DFT results

Ag₃Cu₃N₂ (space group P-4m2), Pb_Ag center (site 2 of 2), 1 in 12 / PBE / energy of substitution 0.4 eV
CoNiSi₂Zr (space group I-4m2), Sc_Zr center, 1 in 5 / PBEsol / energy of substitution 0.2 eV
GePt₄Si (space group C2/m), Sb_Si center, 1 in 4 / r²SCAN (remark: doubtful: it includes the strain energy of another functional's geometry) / energy of substitution 1.8 eV
CGe₂Si₂Sn (space group P1), P_C center (3-fold site), 1 in 6 / r²SCAN / energy of substitution -2.5 eV
C₂Si₃ (space group R-3m), B_C center (site 2 of 2), 1 in 16 / SevenNet-0 (machine-learned potential) / energy of substitution 0.8 eV
CGa₂S (space group R3m), Sb_S center, 1 in 7 / r2SCAN+D3(BJ) (remark: doubtful: it includes the strain energy of another functional's geometry) / energy of substitution 3.2 eV
beta-trisilicon tetranitride, C_N center (site 1 of 2), 1 in 16 / PBE (remark: doubtful) / energy of substitution 3.3 eV
lanthanum oxyselenide (La₂O₂Se) (space group P-3m1), S_Se center, 1 in 6 / PBEsol / energy of substitution -0.3 eV
CZn₂ (space group Pnnm), Co_Zn center, 1 in 16 / PBEsol / energy of substitution 0.3 eV
LiPt6Cd (space group P4/mmm), Ag substituting for Cd, 1 in 4 / r²SCAN (remark: doubtful: it includes the strain energy of another functional's geometry) / energy of substitution 0.9 eV
WHfS2Te2 (space group P3m1), Sb substituting for Te (next to 3 W), 1 in 8 / r²SCAN (remark: doubtful: it includes the strain energy of another functional's geometry) / energy of substitution 0.9 eV
HfS₃SeSn (space group P3m1), As_S center (site 2 of 3), 1 in 12 / PBE+D3(BJ) / energy of substitution 2.8 eV
GeNi₈Si₃ (space group Pm), Zn_Ni center (site 5 of 8), 1 in 16 / rev-vdW-DF2 (remark: doubtful: it includes the strain energy of another functional's geometry) / energy of substitution 1.3 eV
Al₆Co (space group I4/mmm), Mn_Co center, 1 in 5 / PBEsol / energy of substitution 0.8 eV
La4Se3S (space group Pm-3m), Cl substituting for S, 1 in 4 / PBE / energy of substitution 0.9 eV
GaIn₂S₃Se (space group P3m1), Sb_In center (6-fold site), 1 in 8 / PET-OMat-S (machine-learned potential) (remark: doubtful: it includes the strain energy of another functional's geometry) / energy of substitution 1.0 eV
magnesite (MgCO3) (space group R-3c), H substituting for O, 1 in 18 / vdW-DF-cx (remark: doubtful: it includes the strain energy of another functional's geometry) / energy of substitution 5.9 eV
diiron arsenide (Fe₂As) (space group P4/nmm), Cu_Fe center (12-fold site), 1 in 16 / SevenNet-l3i5 (machine-learned potential) / energy of substitution 0.5 eV
AlB2-type VB2 (space group P6/mmm), Fe substituting for V, 1 in 8 / LDA (remark: doubtful: it includes the strain energy of another functional's geometry) / energy of substitution 2.4 eV
lead monotelluride (PbTe) (space group Fm-3m), Sb_Te center, 1 in 16 / LDA (remark: doubtful) / energy of substitution 1.1 eV
Ge₆Si (space group P1), Sb_Ge center (site 1 of 12), 1 in 24 / PBEsol (remark: doubtful) / energy of substitution 0.7 eV
Hf3Ti2N5 (space group C2/m), C substituting for N (site 1 of 3), 1 in 15 / PBE / energy of substitution 1.1 eV
GeSb₂Se₂Te₂ (space group R3m), Cd_Sb center (next to 6 Se), 1 in 8 / rev-vdW-DF2 (remark: doubtful: it includes the strain energy of another functional's geometry) / energy of substitution -0.5 eV
N₃TaTiW (space group P3m1), C_N center (next to 3 Ta and 3 W), 1 in 12 / r²SCAN / energy of substitution 0.6 eV